Calculations on the (10-10) facet of PtNi5 intermetallic [P-3m1] (film thickness 8.9 Å) with DFT (PBEsol) yield a density of states within about 0.2 eV of the Fermi level of 1.641 states/eV per atom, a spin polarisation near the Fermi level of -70.52 % and a largest spin moment on one atom of 0.813 μB.

Calculations on TiTa2W8 intermetallic [C2/m] with MACE-MPA-0 (machine-learned potential) yield a volume of 16 Å³ per atom.

With r2SCAN meta-GGA, we obtain for the (0001) surface of Ca2Mg4Zn [R-3m] (14.8 Å film) a work function of 3.8 eV.

Calculations on a nanosheet of Pd2 Pt1 Se3 Te3 [R3] (layer count 2) with r2SCAN+D3(BJ) yield a mean distance to the nearest neighbour of 2.588 Å, a height between the outermost atoms of 7.828 Å and a mean spacing of the layers of 5.113 Å.

Calculations on Y substituting for Sc (9-fold site) in Sc4N2Te3 [Pnma] (1 in 16) with DFT (PBEsol) yield a theoretical widest gap near the Fermi level of 0.978 eV and a theoretical gap between filled and empty levels of 0.978 eV.

Calculations on the (0001) surface of ZrTi6Ge4 [R-3m] (7.0 Å film) with r2SCAN meta-GGA yield a density of states within about 0.2 eV of the Fermi level of 1.248 states/eV per atom.

With DFT (PBEsol), we obtain for a neutral V_Ag center (4-fold site) in Sr2Ag3Zn4Sn intermetallic [P-4m2] (supercell of 30 atoms) (remark: doubtful: it relaxed to a cell whose proportions differ from the given one's by over 8%) a density of states within about 0.4 eV of the Fermi level of 0.451 states/eV per atom.

With v2-sregTM, we obtain for the (110) facet of Pd4P (palladium phosphide) [I4_1/a] (film thickness 7.2 Å) a density of states within about 0.2 eV of the Fermi level of 0.506 states/eV per atom.

With HSE12, we obtain for the (010) facet of Ba2Se3 (barium selenide) [Cmc2_1] (film thickness 13.2 Å) (remark: doubtful: it includes the strain energy of another functional's geometry) a surface energy of 0.3 J/m².

Calculations on a sheet of In2PbF4 [I4/mmm] (3 layers) with r2SCAN meta-GGA yield an electron affinity of 3.5 eV.

Calculations on K5PdO2Br [P4/mmm] with mTASK yield a theoretical widest gap near the Fermi level of 2.332 eV and a theoretical gap between filled and empty levels of 2.332 eV.

With HSE06 hybrid DFT, we obtain for Cl4 Cs2 F2 Ge1 [I4/mmm] a formation energy of -2.0 eV per atom.